Computed values

Calculations on SrCaFe(PO4)2 in P-1 with r2SCAN+U yield a mean on-site interatomic force constant (IFC) for Sr of 98 N/m, a mean on-site interatomic force constant (IFC) for Ca of 155 N/m, a mean on-site interatomic force constant (IFC) for Fe of 156 N/m, a mean on-site interatomic force constant (IFC) for P of 998 N/m and a mean on-site interatomic force constant (IFC) for O of 323 N/m.

With r2SCAN+rVV10, we obtain for C7H6FNO4 in C2/c a mean on-site interatomic force constant (IFC) for C of 842 N/m, a mean on-site interatomic force constant (IFC) for H of 213 N/m, a mean on-site interatomic force constant (IFC) for O of 498 N/m, a mean on-site interatomic force constant (IFC) for N of 852 N/m and a mean on-site interatomic force constant (IFC) for F of 84 N/m.

Calculations on Ca5SnSe6 in C2/m with r2SCAN+rVV10 yield a mean on-site interatomic force constant (IFC) for Ca of 77 N/m, a mean on-site interatomic force constant (IFC) for Sn of 59 N/m and a mean on-site interatomic force constant (IFC) for Se of 79 N/m.

Calculations on TiPb15O17 in Pmm2 with r2SCAN+rVV10 yield a mean on-site interatomic force constant (IFC) for Pb of 151 N/m, a mean on-site interatomic force constant (IFC) for Ti of 425 N/m and a mean on-site interatomic force constant (IFC) for O of 133 N/m.

Calculations on delafossite CoPdO2 in R-3m with r2SCAN+U yield a mean on-site interatomic force constant (IFC) for Co of 533 N/m, a mean on-site interatomic force constant (IFC) for Pd of 242 N/m and a mean on-site interatomic force constant (IFC) for O of 338 N/m.

Calculations on ThNaKF6 in P-3 with DFT (r2SCAN) yield a mean on-site interatomic force constant (IFC) for K of 46 N/m, a mean on-site interatomic force constant (IFC) for Na of 50 N/m, a mean on-site interatomic force constant (IFC) for Th of 370 N/m and a mean on-site interatomic force constant (IFC) for F of 86 N/m.

Calculations on LaMg2H7 in P41212 with DFT (r2SCAN) yield a mean on-site interatomic force constant (IFC) for La of 168 N/m, a mean on-site interatomic force constant (IFC) for Mg of 101 N/m and a mean on-site interatomic force constant (IFC) for H of 57 N/m.

Calculations on CaY2Se4 in Imma with r2SCAN+rVV10 yield a mean on-site interatomic force constant (IFC) for Ca of 78 N/m, a mean on-site interatomic force constant (IFC) for Y of 127 N/m and a mean on-site interatomic force constant (IFC) for Se of 95 N/m.

With DFT (r2SCAN), we obtain for yttrium hexacyanocobaltate(III) in P63/mmc a mean on-site interatomic force constant (IFC) for Y of 247 N/m, a mean on-site interatomic force constant (IFC) for Co of 616 N/m, a mean on-site interatomic force constant (IFC) for C of 761 N/m and a mean on-site interatomic force constant (IFC) for N of 671 N/m.

With r2SCAN+rVV10, we obtain for Cd3AsI2Br in Pm a mean on-site interatomic force constant (IFC) for Cd of 83 N/m, a mean on-site interatomic force constant (IFC) for As of 163 N/m, a mean on-site interatomic force constant (IFC) for I of 49 N/m and a mean on-site interatomic force constant (IFC) for Br of 56 N/m.

With r2SCAN+rVV10, we obtain for Mn2BaSb2 in I4/mmm a mean on-site interatomic force constant (IFC) for Ba of 41 N/m, a mean on-site interatomic force constant (IFC) for Mn of 88 N/m and a mean on-site interatomic force constant (IFC) for Sb of 106 N/m.

With r2SCAN+rVV10, we obtain for Pt3Cs2S4 in Fmmm a mean on-site interatomic force constant (IFC) for Cs of 28 N/m, a mean on-site interatomic force constant (IFC) for Pt of 216 N/m and a mean on-site interatomic force constant (IFC) for S of 156 N/m.